Calculated properties

With DFT-HSE06, we obtain for an interstitial H atom in Si–N glass (42.9 at.% Si and 57.1 at.% N) (site-averaged) (remark: this method failed its lab check in oxides; a learned potential made the glass; only 2 of 12 sites gave a value) a Hubbard correlation energy U_eff of the center with charge 0 of -1.37 eV.

Calculations on glassy Fe33.3Zr66.7 with DFT-r2SCAN (remark: a learned potential made the glass) yield a vibrational specific heat (harmonic, T = 500 K) of 0.309 J/g·K and a vibrational specific heat (harmonic, T = 600 K) of 0.310 J/g·K.